Formula  Functional  Remark  Segregation energy referenced to the solute's lowest-energy site in bulk Ir (negative values favor segregation) [eV]
Ru diffusion along the Σ5 twist grain boundary on the (001) plane of fcc Ir  DFT-PBEsol  the same calculation in r2SCAN missed its lab check; not relaxed in its magnetic state  -0.04